DFT results

Calculations on the gas-phase dissociative ionization e⁻ + Ru(acac)2(CO) → Ru(acac)(CO) + acac⁺ (rearranged) + 2 e⁻ (acac: acetylacetonato) with ωB97M-V//ωB97X-D3(BJ) (remark: not checked against measurements) yield a thermochemical threshold at 0 K of 12.00 eV.
Calculations on the gas-phase dissociative ionization e⁻ + Ru(acac)(cod) → Ru(cod) + acac⁺ (rearranged) + 2 e⁻ (acac: acetylacetonato, cod: 1,5-cyclooctadiene) with r2SCAN-D4//ωB97X-D3(BJ) (remark: not checked against measurements) yield a thermochemical threshold at 0 K of 12.74 eV.
Calculations on the WHCl⁺ + H + 2e⁻ channel in electron ionization of gaseous WH<sub>2</sub>Cl with ωB97M-V//ωB97X-D3(BJ) (remark: not checked against measurements) yield a thermochemical threshold at 0 K of 11.16 eV.
With ωB97M-V//ωB97X-D3(BJ), we obtain for electron-impact ion-pair formation from gas-phase SiClBrI<sub>2</sub> giving SiClBrI⁺ and I⁻ (remark: not checked against measurements) a thermochemical threshold at 0 K of 7.47 eV.
Calculations on electron-impact ion-pair formation from gas-phase MnI<sub>3</sub> giving MnI<sub>2</sub>⁺ and I⁻ with CCSD(T)//ωB97X-D3(BJ) (remark: not checked against measurements) yield a thermochemical threshold at 0 K of 7.30 eV.
Calculations on the gas-phase ion-pair formation e⁻ + SiCl(NH2) → SiCl⁺ + NH2⁻ + e⁻ with B2GP-PLYP-D3(BJ)//ωB97X-D3(BJ) (remark: not checked against measurements) yield a thermochemical threshold at 0 K of 11.09 eV.
Calculations on the gas-phase ion-pair formation e⁻ + TeMe(SH) → Te(SH)⁻ + CH3⁺ + e⁻ with CCSD(T)//ωB97X-D3(BJ) (remark: not checked against measurements) yield a thermochemical threshold at 0 K of 9.94 eV.
With CCSD(T)//ωB97X-D3(BJ), we obtain for electron-impact ion-pair formation from gas-phase HfCl<sub>2</sub>Br giving HfCl<sub>2</sub>⁺ and Br⁻ (remark: not checked against measurements) a thermochemical threshold at 0 K of 8.76 eV.